| formula | space group | method | volume [Å³ per atom] |
|---|---|---|---|
| YbCo<sub>6</sub>Ge<sub>6</sub> | No. 191 | r2SCAN | 13.4 |